Crystal; System; Method; Remark; Principal HFCC A(⁸⁷Sr), smallest in magnitude [MHz]; Strontium-87 hyperfine tensor eigenvalue with the middle absolute value [MHz]; Principal HFCC A(⁸⁷Sr), greatest in magnitude [MHz]
baddeleyite (ZrO2); defect pair of substitutional Sr on the Zr site and substitutional C on the O site, charge -1, spin 1/2, on the O site with 3 Zr at a mean 2.09 Å, about C1 symmetry, nucleus: Sr with 6 O at 2.29 to 2.50 Å, part of the defect, 2.9 Å from the atom with the most spin; HSE06; the isotropic part lacks core polarization; 1.16; 1.68; 2.12